DFT results

Calculations on the (11-20) surface of Al2O3 in R3m (7.5 Å film) with AM05 yield an ionization potential of 6.70 eV.
With revPBE, we obtain for a sheet of ordered CrI2.5Cl0.5 (remark: doubtful: it includes the strain energy of another functional's geometry) an E_mix (reference: CrCl3 and CrI3 sheets of the same type) of 9.956 meV atom⁻¹.
With DFT (PBEsol), we obtain for a Mn substitutional on Zn (site 3 of 3) in ordered Mg0.25Zn0.75O in P3m1 (1 in 12) a total spin magnetic moment of the cell of 4.94 μB and a largest local magnetic moment (spin contribution) of 4.264 μB.
Calculations on a (100)-oriented surface of RhCuAl4 in I422 (9.0 Å film) with DFT (PBEsol) yield an average nearest-neighbor distance of 2.477 angstrom, a z_max − z_min of the slab's atomic positions of 7.639 angstrom and a smallest interatomic separation of 2.439 angstrom.
Calculations on a sheet of Pb2SO with DFT (PBE) yield a conduction band minimum below the vacuum level of 2.84 eV.
Calculations on a sheet of Sn2AsPCl2 in Pm (2 layers) with HSE06+D3(BJ)-ATM (remark: doubtful) yield an ionization potential of 4.86 eV.
With PBE+D4, we obtain for a (010)-oriented surface of BiSbO4 (bismuth antimonate) in Cmmm (3.7 Å film) a calculated direct band gap of 0.784 eV.
Calculations on the (110) surface of 3C-SiC in F-43m (15.4 Å film, hydrogen-capped) with DFT (PBE) yield an ionization potential of 5.08 eV.
With RPBE, we obtain for a (110)-oriented surface of TaWMo in Fmm2 (3.9 Å film) (remark: doubtful: it includes the strain energy of another functional's geometry) a surface energy γ of 3.12 J/m².
With r2SCAN meta-GGA, we obtain for a (100)-oriented surface of NiSi (nickel monosilicide) in Pmmn (13.3 Å film) an average nearest-neighbor distance of 2.300 angstrom, a z_max − z_min of the slab's atomic positions of 11.83 angstrom and a smallest interatomic separation of 2.229 angstrom.
With DFT (PBE), we obtain for wurtzite beryllium telluride a heat of formation of -0.36 eV atom⁻¹.
Calculations on Al4N3P in P-43m with optB86b-vdW yield a calculated gap between the highest occupied and lowest unoccupied levels of 0.000 eV.
Calculations on a sheet of monoclinic chromium(III) chloride (1 layer) with vdW-DF yield a conduction band minimum below the vacuum level of 5.17 eV.
Calculations on the (010) surface of Ag2O3 in Fdd2 (6.4 Å film) with DFT (PBEsol) yield an ionization potential of 6.63 eV.
Calculations on a (11-20)-oriented surface of Al2CS in R3m (6.8 Å film) with DFT (PBEsol) yield an ionization potential of 4.24 eV.
Calculations on a neutral Mo-on-S antisite defect (next to 3 Mo) in ZrMoS4 in P-6m2 (24-atom cell) with rev-vdW-DF2 (remark: doubtful: the average over energy may be far from the value at the Fermi level itself, and can even change the other way) yield a DOS within ~0.4 eV of E_F of 0.498 states/eV per atom.
With GFN1-xTB (tight binding), we obtain for ordered Sn0.25Si0.5Ge0.25 in P3m1 an E_mix (ref. SnGe3 and SnSi3, both P3m1) of -6.738 meV atom⁻¹.
Calculations on a (110)-oriented surface of MnFe in P4/mmm (8.6 Å film) with DFT (PBE) (remark: doubtful) yield a workfunction of 3.97 eV.
With rev-vdW-DF2, we obtain for MnSSe in P2/m a unit-cell parameter a of 5.635 angstrom, a b lattice parameter of 3.346 angstrom, a c-axis length of 5.885 angstrom, a mass density of 4.968 g cm⁻³, an average nearest-neighbor distance of 2.365 angstrom and an angle β between the conventional lattice vectors a and c of 90.57 degrees.
Calculations on a (10-10)-oriented surface of Pd5Ni in P-3m1 (9.6 Å film) with DFT-LDA yield a net magnetic moment μ of 0.30 Bohr magnetons per atom.
With DFT-LDA, we obtain for a neutral P vacancy (site 1 of 3) in Ga2BP3 in Cc (36-atom cell, from the pure elements) a formation enthalpy of 2.97 eV.
With DFT (PBEsol), we obtain for a neutral Au interstitial in AuAg in P-6m2 (36-atom cell, Ag-rich) (remark: doubtful: it includes the strain energy of another functional's geometry) a formation enthalpy of 3.01 eV.
With DFT (PBE), we obtain for a (11-20)-oriented surface of CuPt-ordered Ga0.5Al0.5As in R3m (4.0 Å film) an ionization potential of 5.40 eV.
With DFT (PBEsol), we obtain for a (110)-oriented surface of YSc2N3 in I4/mmm (9.3 Å film) a DOS within ~0.2 eV of E_F of 0.016 states/eV per atom.